First-principles data

r²SCAN+rVV10 predicts that Ag3Br4Cu (space group Pm-3m, no. 221) has an electron effective mass of 0.24 electron masses.

r²SCAN predicts that As4Mn2SiTh (space group I-42m, no. 121) has an electron effective mass of 0.41 electron masses.

r²SCAN+rVV10 predicts that ClPbSeTl (space group P4/mmm, no. 123) has an electron effective mass of 0.33 electron masses.

r²SCAN, without spin-orbit coupling gives H4Mg2Ni (space group P-421c, no. 114) an electron effective mass of 0.69 electron masses.

HSE06 with spin-orbit coupling where it matters gives AlInTe3 (space group Cc, no. 9) an electron effective mass of 0.32 electron masses.

r²SCAN gives CdI (space group P-3m1) an electron effective mass of 0.24 electron masses.

r²SCAN gives CdTeO4 (space group P2/c) an electron effective mass of 0.27 electron masses.

r²SCAN predicts that Na2Pb2O3 (space group C2/c) has an electron effective mass of 0.73 electron masses.